Computed values

Mg₂Ge₄S₃Se₃ [Cm]; DFT-r2SCAN (remark: without LO-TO splitting); highest phonon wavenumber at q = 0 (without LO–TO splitting) 284 cm^-1
Sr2CdPSb [Cmc21]; PET-OMat-S (machine-learned potential) (remark: without LO-TO splitting); highest phonon wavenumber at q = 0 (without LO–TO splitting) 222 cm^-1
Ag2HgSiSeTe3 [Cm]; DFT-r2SCAN (remark: without LO-TO splitting); highest phonon wavenumber at q = 0 (without LO–TO splitting) 408 cm^-1
RbK2TlBr4 [P2/m], +3.6% biaxial strain in the (001) plane, other dimensions held; DFT-PBEsol (remark: without LO-TO splitting); highest phonon wavenumber at q = 0 (without LO–TO splitting) 113 cm^-1
Nb₂V₂CN₃ [Amm2]; DFT-PBEsol (remark: without LO-TO splitting); highest phonon wavenumber at q = 0 (without LO–TO splitting) 657 cm^-1
In₂NP [P3m1]; PET-OMat-S (machine-learned potential) (remark: without LO-TO splitting); highest phonon wavenumber at q = 0 (without LO–TO splitting) 503 cm^-1
ScZr4Zn [Cmmm]; DFT-PBEsol (remark: without LO-TO splitting); highest phonon wavenumber at q = 0 (without LO–TO splitting) 209 cm^-1
CdAgNaGeSe₄ [I4̄], -0.5% uniaxial strain along [100]; DFT-r2SCAN (remark: without LO-TO splitting); highest phonon wavenumber at q = 0 (without LO–TO splitting) 273 cm^-1
Mn₂HgCdTe₄ [P3m1], on the lattice of CdHgZn2Te4; DFT-r2SCAN (remark: without LO-TO splitting); highest phonon wavenumber at q = 0 (without LO–TO splitting) 206 cm^-1
NaAuF6 [R-3]; BEEF-vdW (remark: without LO-TO splitting); highest phonon wavenumber at q = 0 (without LO–TO splitting) 575 cm^-1
In2PbI4 [C2/m]; MACE-MPA-0 (machine-learned potential) (remark: without LO-TO splitting); highest phonon wavenumber at q = 0 (without LO–TO splitting) 86 cm^-1
ZnPtNbLi [F4̄3m]; PET-OMat-S (machine-learned potential) (remark: without LO-TO splitting); highest phonon wavenumber at q = 0 (without LO–TO splitting) 399 cm^-1
NbTi₅C₃N₃ [P3m1]; PET-MAD-S 1.6 (machine-learned potential) (remark: without LO-TO splitting); highest phonon wavenumber at q = 0 (without LO–TO splitting) 652 cm^-1
In₂BaO₄ [Fd3̄m]; MACE-MPA-0 (machine-learned potential) (remark: without LO-TO splitting); highest phonon wavenumber at q = 0 (without LO–TO splitting) 538 cm^-1
CdMg3S4 [Pmm2]; DFT-r2SCAN (remark: without LO-TO splitting); highest phonon wavenumber at q = 0 (without LO–TO splitting) 359 cm^-1
GaAuMgSe₃ [Cm]; DFT-PBEsol (remark: without LO-TO splitting); highest phonon wavenumber at q = 0 (without LO–TO splitting) 290 cm^-1
CsRb3TeHI [Imm2], +1.5% shear strain between [100] and [010]; DFT-r2SCAN (remark: without LO-TO splitting); highest phonon wavenumber at q = 0 (without LO–TO splitting) 712 cm^-1
V4Ni [C2/m], +3% biaxial strain in the (001) plane, other dimensions held; DFT-r2SCAN (remark: without LO-TO splitting); highest phonon wavenumber at q = 0 (without LO–TO splitting) 274 cm^-1
Ga₂CuAgO₄ [P6̄m2]; MACE-MPA-0 (machine-learned potential) (remark: without LO-TO splitting); highest phonon wavenumber at q = 0 (without LO–TO splitting) 659 cm^-1
CsClI6 [R-3m]; PET-MAD-S 1.6 (machine-learned potential) (remark: without LO-TO splitting); highest phonon wavenumber at q = 0 (without LO–TO splitting) 193 cm^-1
Hf₃CO₂ [Immm]; DFT-HSE06 (remark: without LO-TO splitting); highest phonon wavenumber at q = 0 (without LO–TO splitting) 725 cm^-1
ZrHfS₃Se [Pm], +2% uniaxial strain along [001], other dimensions held; HSE06+D3 (remark: without LO-TO splitting); highest phonon wavenumber at q = 0 (without LO–TO splitting) 320 cm^-1
molybdenum(VI) oxide-II [P2₁/m], +4.5% biaxial strain in the (001) plane, other dimensions held; r2SCAN+rVV10 (remark: without LO-TO splitting); highest phonon wavenumber at q = 0 (without LO–TO splitting) 1038 cm^-1; vs experimental value: unstrained MoO3 (Pnma): highest zone-centre phonon 1004 cm⁻¹ (298 K, b_u Mo-O stretch, infrared)
Zn4SSe3 [P3m1], -0.5% biaxial strain in the (0001) plane; DFT-r2SCAN (remark: without LO-TO splitting); highest phonon wavenumber at q = 0 (without LO–TO splitting) 317 cm^-1
ZrLu₂O₅ [C2/c]; DFT-PBEsol (remark: without LO-TO splitting); highest phonon wavenumber at q = 0 (without LO–TO splitting) 697 cm^-1
RuTiTe [F4̄3m]; DFT-r2SCAN (remark: without LO-TO splitting); highest phonon wavenumber at q = 0 (without LO–TO splitting) 234 cm^-1
Ba2CoIn [R3m]; DFT-HSE06 (remark: without LO-TO splitting); highest phonon wavenumber at q = 0 (without LO–TO splitting) 157 cm^-1
AgCu₃Cl₄ [I4̄2m], +1.6% biaxial strain in the (001) plane; DFT-r2SCAN (remark: without LO-TO splitting); highest phonon wavenumber at q = 0 (without LO–TO splitting) 242 cm^-1
Li2BaSiS4 [I-42m]; DFT-PBEsol (remark: without LO-TO splitting); highest phonon wavenumber at q = 0 (without LO–TO splitting) 504 cm^-1
Sn₂Ir₂Zn [P3̄m1]; MACE-MPA-0 (machine-learned potential) (remark: without LO-TO splitting); highest phonon wavenumber at q = 0 (without LO–TO splitting) 175 cm^-1
AgCaSeCl [R3̄m]; HSE06+D3 (remark: without LO-TO splitting); highest phonon wavenumber at q = 0 (without LO–TO splitting) 259 cm^-1
SnCd₄S₅ [I4/mmm]; DFT-PBEsol (remark: without LO-TO splitting); highest phonon wavenumber at q = 0 (without LO–TO splitting) 264 cm^-1